Q: What does r²SCAN + T-matrix and Boltzmann transport give for the point defect Si$_{N}$ in alpha-GaN (charge -1, no free-carrier scattering, 1e20 defects/cm³, 300 K, relaxation-time approximation) (remark: this method missed its lab check on dopants that give free carriers; the defect's scattering is probably a little low; the change in the bonds probably reaches beyond the atoms calculated)?
A: The phonon frequency at 50% cumulative lattice thermal conductivity is 2.2 THz and the phonon mean-free-path threshold below which 50% of heat conduction occurs is 800 nm.

Q: What does HSE06 (partly with r²SCAN force constants) + T-matrix and Boltzmann transport give for the point defect Sb$_{Ge}$ in Ge-I (charge +1, no free-carrier scattering, 1e20 defects/cm³, 300 K, relaxation-time approximation) (remark: the same calculation in r2SCAN missed its lab check on dopants that give free carriers)?
A: The phonon frequency at 50% cumulative lattice thermal conductivity is 1.3 THz and the phonon mean-free-path threshold below which 50% of heat conduction occurs is 630 nm.

Q: What does r²SCAN + T-matrix and Boltzmann transport give for the point defect Ta$_{Al}$ in wurtzite AlN (space group P6$_{3}$mc) (charge +2, no free-carrier scattering, 1e20 defects/cm³, 300 K, relaxation-time approximation) (remark: this method missed its lab check on dopants that give free carriers; the defect's scattering is probably a little low)?
A: The phonon frequency at 50% cumulative lattice thermal conductivity is 6.8 THz and the phonon mean-free-path threshold below which 50% of heat conduction occurs is 43 nm.

Task: estimate the HSE06 (partly with r²SCAN force constants) + T-matrix and Boltzmann transport result for the point defect Cl$_{P}$ in zincblende AlP (space group F$\bar{4}$3m) (charge +2, no free-carrier scattering, 1e20 defects/cm³, 300 K, relaxation-time approximation) (remark: the same calculation in r2SCAN missed its lab check on dopants that give free carriers; the defect's scattering is probably a little low).
Answer: phonon frequency at 50% cumulative lattice thermal conductivity 3.4 THz and phonon mean-free-path threshold below which 50% of heat conduction occurs 57 nm

Q: What does r²SCAN + T-matrix and Boltzmann transport give for the point defect Ta$_{Si}$ in β-Si$_{3}$N$_{4}$ (charge +1, no free-carrier scattering, 1e20 defects/cm³, 300 K, relaxation-time approximation) (remark: this method missed its lab check on dopants that give free carriers; the defect's scattering is probably a little low; this method makes the pure crystal's conductivity far too high)?
A: The phonon frequency at 50% cumulative lattice thermal conductivity is 5.9 THz and the phonon mean-free-path threshold below which 50% of heat conduction occurs is 38 nm.

Task: estimate the r²SCAN + T-matrix and Boltzmann transport result for manganese at a substitutional site in cubic diamond (C) (defect charge +1, spin moment 2 μB, concentration 1·10²⁰ cm⁻³, RTA solution at T = 300 K, neglecting scattering by free electrons and holes) (remark: this method missed its lab check on dopants that give free carriers; leaves out scattering by the defect's spin or reorientation).
Answer: phonon frequency at 50% cumulative lattice thermal conductivity 8.8 THz and phonon mean-free-path threshold below which 50% of heat conduction occurs 270 nm

Task: estimate the HSE06 (partly with r²SCAN force constants) + T-matrix and Boltzmann transport result for Mg on Ge's site in zinc-blende GeSi (space group F-43m) (ordered model, neutral, 2 unpaired electrons, 1e20 defects/cm³, 300 K, relaxation-time approximation) (remark: the same calculation in r2SCAN missed its lab check; leaves out scattering by the defect's spin or reorientation; the change in the bonds probably reaches beyond the atoms calculated; rough, as its electronic state depends on the k-points; the real, disordered material conducts heat much less well).
Answer: phonon frequency at 50% cumulative lattice thermal conductivity 1.4 THz and phonon mean-free-path threshold below which 50% of heat conduction occurs 550 nm

Q: What does r²SCAN + T-matrix and Boltzmann transport give for Mo on C's site in 4H-SiC (space group P63mc) (4H polytype, hexagonal (h) C site, neutral, Mo relaxed off the site, like an interstitial beside a vacancy, 1e20 defects/cm³, 300 K, relaxation-time approximation) (remark: this method missed its lab check)?
A: The phonon frequency at 50% cumulative lattice thermal conductivity is 2.1 THz and the phonon mean-free-path threshold below which 50% of heat conduction occurs is 2000 nm.

Q: What does HSE06 (partly with r²SCAN force constants) + T-matrix and Boltzmann transport give for the point defect Hf$_{Ga}$ in zincblende GaAs (space group F$\bar{4}$3m) (charge +1, no free-carrier scattering, 1e20 defects/cm³, 300 K, relaxation-time approximation) (remark: the same calculation in r2SCAN missed its lab check on dopants that give free carriers; the defect's scattering is probably a little low; from a small supercell, whose images affect the defect strongly)?
A: The phonon frequency at 50% cumulative lattice thermal conductivity is 1.5 THz and the phonon mean-free-path threshold below which 50% of heat conduction occurs is 110 nm.

Task: estimate the PBEsol (partly with r²SCAN force constants) + T-matrix and Boltzmann transport result for Mg on Ga's site in zinc-blende GaP (space group F-43m) (charge -1, no free-carrier scattering, 1e20 defects/cm³, 300 K, relaxation-time approximation) (remark: the same calculation in r2SCAN missed its lab check on dopants that give free carriers; the defect's scattering is probably a little low).
Answer: phonon frequency at 50% cumulative lattice thermal conductivity 1.7 THz and phonon mean-free-path threshold below which 50% of heat conduction occurs 520 nm

Task: estimate the HSE06 (partly with r²SCAN force constants) + T-matrix and Boltzmann transport result for the point defect Mg$_{i}$ in zincblende BP (space group F$\bar{4}$3m) (charge +2, no free-carrier scattering, 1e20 defects/cm³, 300 K, relaxation-time approximation) (remark: the same calculation in r2SCAN missed its lab check on dopants that give free carriers; from a small supercell, whose images affect the defect strongly).
Answer: phonon frequency at 50% cumulative lattice thermal conductivity 3.9 THz and phonon mean-free-path threshold below which 50% of heat conduction occurs 910 nm

Q: What does HSE06 (partly with r²SCAN force constants) + T-matrix and Boltzmann transport give for the point defect P$_{In}$ in wurtzite InN (charge +2, no free-carrier scattering, 1e20 defects/cm³, 300 K, relaxation-time approximation) (remark: the same calculation in r2SCAN missed its lab check on dopants that give free carriers; the defect's scattering is probably a little low)?
A: The phonon frequency at 50% cumulative lattice thermal conductivity is 1.5 THz and the phonon mean-free-path threshold below which 50% of heat conduction occurs is 590 nm.

Q: What does PBEsol (partly with r²SCAN force constants) + T-matrix and Boltzmann transport give for Rh on Al's site in alpha-Al2O3 (space group R-3c) (neutral, 1e20 defects/cm³, 300 K, relaxation-time approximation) (remark: the same calculation in r2SCAN missed its lab check)?
A: The phonon frequency at 50% cumulative lattice thermal conductivity is 4.2 THz and the phonon mean-free-path threshold below which 50% of heat conduction occurs is 44 nm.

Task: estimate the r²SCAN + T-matrix and Boltzmann transport result for Na on B's site in BN (space group F-43m) (charge +1, 3 unpaired electrons, no free-carrier scattering, 1e20 defects/cm³, 300 K, relaxation-time approximation) (remark: this method missed its lab check on dopants that give free carriers; the defect's scattering is probably a little low; leaves out scattering by the defect's spin or reorientation).
Answer: phonon frequency at 50% cumulative lattice thermal conductivity 11 THz and phonon mean-free-path threshold below which 50% of heat conduction occurs 120 nm

Task: estimate the HSE06 (partly with r²SCAN force constants) + T-matrix and Boltzmann transport result for N on Si's site in diamond cubic Si (space group Fd-3m) (neutral, 1 unpaired electron, N relaxed off the site, 1e20 defects/cm³, 300 K, relaxation-time approximation) (remark: the same calculation in r2SCAN missed its lab check; leaves out scattering by the defect's spin or reorientation; from a small supercell, whose images affect the defect strongly).
Answer: phonon frequency at 50% cumulative lattice thermal conductivity 1.5 THz and phonon mean-free-path threshold below which 50% of heat conduction occurs 1700 nm

Task: estimate the r²SCAN + T-matrix and Boltzmann transport result for the point defect As$_{i}$ in c-In$_{2}$O$_{3}$ (charge +3, no free-carrier scattering, 1e20 defects/cm³, 300 K, relaxation-time approximation) (remark: this method missed its lab check on dopants that give free carriers; the defect's scattering is probably a little low; rough, as an atom is too loosely held to be harmonic).
Answer: phonon frequency at 50% cumulative lattice thermal conductivity 2.0 THz and phonon mean-free-path threshold below which 50% of heat conduction occurs 20 nm

Task: estimate the HSE06 (partly with r²SCAN force constants) + T-matrix and Boltzmann transport result for the point defect Al$_{In}$ in rhombohedral GaInZnO$_{4}$ (space group R3m) (ordered model, neutral, 1e20 defects/cm³, 300 K, relaxation-time approximation) (remark: the same calculation in r2SCAN missed its lab check; the real, disordered material conducts heat much less well).
Answer: phonon frequency at 50% cumulative lattice thermal conductivity 1.7 THz and phonon mean-free-path threshold below which 50% of heat conduction occurs 180 nm

Q: What does r²SCAN + T-matrix and Boltzmann transport give for interstitial Si in zinc-blende AlAs (space group F-43m) (charge +2, no free-carrier scattering, 1e20 defects/cm³, 300 K, relaxation-time approximation) (remark: this method missed its lab check on dopants that give free carriers; the defect's scattering is probably a little low)?
A: The phonon frequency at 50% cumulative lattice thermal conductivity is 2.0 THz and the phonon mean-free-path threshold below which 50% of heat conduction occurs is 170 nm.

Q: What does HSE06 (partly with r²SCAN force constants) + T-matrix and Boltzmann transport give for the point defect C$_{Ga}$ in monoclinic Ga$_{2}$O$_{3}$ (tetrahedral Ga site, charge +1, C relaxed off the site, no free-carrier scattering, 1e20 defects/cm³, 300 K, relaxation-time approximation) (remark: the same calculation in r2SCAN missed its lab check on dopants that give free carriers; the defect's scattering is probably a little low)?
A: The phonon frequency at 50% cumulative lattice thermal conductivity is 2.0 THz and the phonon mean-free-path threshold below which 50% of heat conduction occurs is 77 nm.

Q: What does r²SCAN + T-matrix and Boltzmann transport give for Sb on As's site in zinc-blende InAs (space group F-43m) (neutral, 1e20 defects/cm³, 300 K, relaxation-time approximation) (remark: this method missed its lab check; the host's gap nearly or wholly closes in this functional)?
A: The phonon frequency at 50% cumulative lattice thermal conductivity is 1.0 THz and the phonon mean-free-path threshold below which 50% of heat conduction occurs is 360 nm.

Task: estimate the PBEsol (partly with r²SCAN force constants) + T-matrix and Boltzmann transport result for the point defect Ca$_{Hf}$ in monoclinic HfO$_{2}$ (space group P2$_{1}$/c) (charge -2, no free-carrier scattering, 1e20 defects/cm³, 300 K, relaxation-time approximation) (remark: the same calculation in r2SCAN missed its lab check on dopants that give free carriers; the defect's scattering is probably a little low; the host's anharmonic force constants fit less well than usual).
Answer: phonon frequency at 50% cumulative lattice thermal conductivity 2.1 THz and phonon mean-free-path threshold below which 50% of heat conduction occurs 43 nm

Task: estimate the r²SCAN + T-matrix and Boltzmann transport result for B on Sn's site in rutile SnO2 (space group P42/mnm) (charge -1, B relaxed off the site, like an interstitial beside a vacancy, no free-carrier scattering, 1e20 defects/cm³, 300 K, relaxation-time approximation) (remark: this method missed its lab check on dopants that give free carriers; the defect's scattering is probably a little low).
Answer: phonon frequency at 50% cumulative lattice thermal conductivity 2.2 THz and phonon mean-free-path threshold below which 50% of heat conduction occurs 78 nm

Q: What does HSE06 (partly with r²SCAN force constants) + T-matrix and Boltzmann transport give for the point defect Ga$_{Al}$ in zincblende AlSb (neutral, 1e20 defects/cm³, 300 K, relaxation-time approximation) (remark: the same calculation in r2SCAN missed its lab check)?
A: The phonon frequency at 50% cumulative lattice thermal conductivity is 1.7 THz and the phonon mean-free-path threshold below which 50% of heat conduction occurs is 270 nm.

Task: estimate the PBEsol (partly with r²SCAN force constants) + T-matrix and Boltzmann transport result for the point defect Mg$_{Ga}$ in zincblende GaSb (charge -1, no free-carrier scattering, 1e20 defects/cm³, 300 K, relaxation-time approximation) (remark: the same calculation in r2SCAN missed its lab check on dopants that give free carriers; the defect's scattering is probably a little low; the host's gap nearly or wholly closes in this functional).
Answer: phonon frequency at 50% cumulative lattice thermal conductivity 0.96 THz and phonon mean-free-path threshold below which 50% of heat conduction occurs 330 nm